According to DFT-LDA, Co₂FeMnSi₂ (Pmc2₁) (1:1 superlattice) has a net magnetization of 0.9 μB/atom.
According to HSE, Ru2Ge (Pnma) has a theoretical electronic band gap of 0.0 eV.
According to r²SCAN, RuPdBaSi₂ (I-4m2) has a mean atomic volume of 21 Å3/atom.
According to RPA@PBEsol, inverse Heusler CoMn₂Si (remark: doubtful: it includes the strain energy of another functional's geometry) has an enthalpy of formation of -0.3 eV atom⁻¹.
According to BLYP+SOC, Ru₃WTa₄ (P4/mmm) has a D(E) averaged from about 0.4 eV below to about 0.4 eV above EF of 0.911 states/eV per atom.
At the r²SCAN level, AgRuW₂ (P4/mmm) shows a mean atomic volume of 15 Å3/atom.
At the WC level, CuAg (R-3m) shows a D(E) averaged from about 0.4 eV below to about 0.4 eV above EF of 0.287 states/eV per atom.
At the PET-OMat-S+D3(BJ) (machine-learned potential) level, CuAuCs₂TeSe (Cm) (1:1 superlattice) shows a compression modulus of 15 GPa.
According to r2SCAN+D3(BJ), TiZrSe₂H₂Br₂ (R3m) (1:1 superlattice) has an enthalpy of formation of -1.2 eV atom⁻¹.
At the PET-OMat-S (machine-learned potential) level, SnIn₂AgSr (I4mm) shows a modulus of rigidity (Hill average) of 17.96 GPa, a Young's modulus (Voigt–Reuss–Hill average) of 46.90 GPa, an elastic stiffness coefficient c11 of 57.84 GPa, an elastic stiffness coefficient c12 of 30.18 GPa, an elastic stiffness coefficient c13 of 29.23 GPa and an elastic stiffness coefficient c33 of 70.34 GPa.
At the PBEsol+DMFT level, WMo (P4/nmm) (2:2 superlattice) (remark: doubtful: the result may have an error that comes from the set-up or the analysis) shows a quasi-particle mass in units of the bare band mass of 1.052.
At the r²SCAN level, PtRuFe (I4mm) (remark: not the ground state; doubtful) shows a mean atomic volume of 14 Å3/atom.
At the OFR2 level, PtCuSc₃ (P2/c) (2:2 superlattice) (remark: doubtful: it includes the strain energy of another functional's geometry) shows an enthalpy of formation of -0.6 eV atom⁻¹.
At the r²SCAN level, In₂AsP (P4/nmm) (2:2 superlattice) shows an enthalpy of formation of -0.1 eV atom⁻¹.
At the PET-OMat-S (machine-learned potential) level, InScTeSe (Pc) (2:2 superlattice) shows a mean atomic volume of 29 Å3/atom.
According to r2SCAN+rVV10, NbHfSeSTe₂ (P3m1) (2:2 superlattice) has an enthalpy of formation of -1.0 eV atom⁻¹.
According to HSE, Al₃FeLa (Pm-3m) (remark: doubtful: it includes the strain energy of another functional's geometry) has an enthalpy of formation of -0.2 eV atom⁻¹.
At the GGA-PBEsol level, Ga2Se2Te (I41md) shows an enthalpy of formation of -0.5 eV atom⁻¹.
At the r2SCAN+rVV10 level, CdMgRbCsSb₂ (Pmm2) (1:1 superlattice) shows a mh* (harmonic average over directions) of 0.402 m0.
At the GGA-PBEsol level, SnAuAg₂ (P3m1) shows a D(E) averaged from about 0.4 eV below to about 0.4 eV above EF of 0.314 states/eV per atom.
At the r²SCAN level, KCsCAs₂ (Cm) (1:1 superlattice) shows a theoretical electronic band gap of 1.6 eV.
At the r²SCAN level, Sc4Ag2MgCu (Amm2) (1 + 1 superlattice) shows a mean atomic volume of 20 Å3/atom.
According to AM05, RuCo₃Y₂Si₄ (P-4m2) (remark: doubtful: it includes the strain energy of another functional's geometry) has an enthalpy of formation of -0.9 eV atom⁻¹.
According to GGA-PBEsol, zircon-type GdAsO₄ has a maximum atom-resolved spin moment of 6.883 μB.
At the PET-OMAD-S (machine-learned potential) level, Ga₂ZnSe₂S₂ (P-42m) (2:2 superlattice) shows an enthalpy of formation of -0.7 eV atom⁻¹.
At the r²SCAN level, D023 Al₃Ti (I4/mmm) shows a D(E) averaged from about 0.4 eV below to about 0.4 eV above EF of 0.329 states/eV per atom.
According to PBEsol+DMFT, Sc2Co3Ir3B4 (P6/mmm) (1 + 1 superlattice) has a largest long-lived d-shell local moment in the paramagnetic state of 0.272 μB, a largest equal-time local magnetic moment of any d shell of 1.421 μB and a quasi-particle mass in units of the bare band mass of 1.316.
According to HSE, AlCuTe₂ (I-42d) has a mh* (harmonic average over directions) of 0.337 m0.
At the HSE level, ZnMnSr₂O₂S₂ (P3m1) shows a reflectance (589 nm) of 12.67 %, a real part of the complex refractive index at 589 nm of 2.105, an extinction coefficient k at 589 nm of 0.000, a real part of the complex refractive index at 193 nm of 2.409 and an extinction coefficient k at 193 nm of 0.799.
At the MACE-MPA-0 (machine-learned potential) level, InAlGa₂PAs₃ (Pm) (1:1 superlattice) shows a mean atomic volume of 24 Å3/atom.
At the PBEsol+DMFT level, Al₂Co₂SiGe (P4mm) (1:1 superlattice) shows a largest long-lived d-shell local moment in the paramagnetic state of 0.222 μB, a largest equal-time local magnetic moment of any d shell of 1.339 μB and a quasi-particle mass in units of the bare band mass of 1.376.
According to mBEEF, TaNbIr6 (P-6m2) (1 + 1 superlattice) has a mean atomic volume of 14 Å3/atom.